Simulation summary

We ran r2SCAN+rVV10 on the (111) surface of Cu2HgGeTe2Se2 (space group C2) and found that its surface energy γ is 0.5 J/m^2.

When LaCu15CdZn8Ge7S32 (space group P-4) is calculated with r2SCAN meta-GGA, the formation energy from the elements is -0.6 eV/atom.